r²SCAN+rVV10//rev-vdW-DF2 gives the reaction Ta(CH3C(CH2)(CH3)N)* → Ta* + CH3C(CH2)(CH3)N* on Si-terminated TaSi2(10-12) precovered with 15.7 Si per nm² (supercell area of 1.53 nm²) (remark: this method puts whole depositions too far uphill; the surface itself rearranges; the layer rearranges into a lower form than its reference; an adsorbed state may be short-lived; the layer has a lower arrangement that the search missed; the layer is metastable) a reaction energy (each species adsorbed separately) of 0.51 eV.
HSE06 gives interstitial O near the SiO2/4H-SiC interfaces on both polar faces (interface 2, 4H-SiC(000-1) (C face) against a-SiO2, site 5.0 Å into the SiO2, nearest neighbours 2 Si for charge 0 and 2 Si for charge -2) (remark: one site in one model; shallow levels aren't counted; includes a wider rearrangement of the stack; the defect moves or rebonds away from this site; its depth differs with its charge) a stable charge with the Fermi level at the VBM of 4H-SiC of 0.00 e and a stable charge with the Fermi level at the CBM of 4H-SiC of -2 e.
optB86b-vdW on r²SCAN geometries gives vacancy-assisted calcium migration in AlTi2N (P63/mmc) (substitutional on the Al site, paired with V_Al) (remark: not checked against measurements; activation energies built on it missed their lab check) a migration barrier (within the (001) plane) of 0.71 eV and a top of the highest hop in which the guest moves (above the lowest guest-vacancy pair) of 0.71 eV.
r2SCAN predicts that a carbon atom occupying a boron lattice site paired with a silicon atom occupying a boron lattice site in hexagonal BN (at the measured lattice, charge 0, atom: Si with 3 N at 1.75 to 1.82 Å, part of the defect) has a Bader charge of Si (ground state) of 1.78 e.
r2SCAN gives an O atom (bonded to 2 In and 1 Ga; 3.09 Å from the defect) at an O vacancy (charge +2; the missing O was bonded to 2 In and 2 Ga; nearest metals Ga at 2.4 Å, In at 2.5 Å, Ga at 2.6 Å, In at 2.9 Å and In at 3.6 Å) in amorphous oxide with a metal composition of In:Ga:Zn = 2:3:1 (remark: such values missed their lab check; a learned potential made the glass) a quadrupole coupling C_Q of ¹⁷O of 4.52 MHz and a field-gradient asymmetry η of 0.66.
RPBE ΔSCF on r²SCAN+rVV10 geometries gives an N atom (bonded to H and 2 C, and to Si of the surface) of intact adsorbed HNEtMe on CoSi2(111) (bare, Si-Co-Si termination) (adsorption density 0.91 nm⁻²) (remark: its lab check passed, but had no case like this) a core-level N 1s binding energy (from the Fermi level, calibrated to one measured line) of 400.64 eV.
B3LYP-D4/C-PCM predicts that the intermediate in the aqueous cleavage of the Hf-N bond of HfF3-NHHf(OH)3 (a cluster model of the oxidised surface of a nitride of Hf) by F⁻ (3 further explicit waters, etchant at 1 mol/L, a path on which the metal first binds the new group; at this point: with the bond whole and a new group other than water on the metal) has a Hf-N distance (bond to the leaving group) of 2.302 Å, a Hf-O distance (new bond) of 2.091 Å and an angle between the new bond and the bond to the leaving group of 88 degrees.
r²SCAN+rVV10 gives (Ca, Sn)-codoped w-GaN with Ca on 4.17% and Sn on 4.17% of cation sites (fully relaxed, single Ga44Ca2Sn2N48 SQS) a mean Born effective charge of Ga (perpendicular to c) of 2.65 e, a mean Born effective charge of Ga (along c) of 2.78 e, a mean Born effective charge of Ca (perpendicular to c) of 2.15 e, a mean Born effective charge of Ca (along c) of 2.28 e, a mean Born effective charge of Sn (perpendicular to c) of 3.24 e and a mean Born effective charge of Sn (along c) of 3.46 e.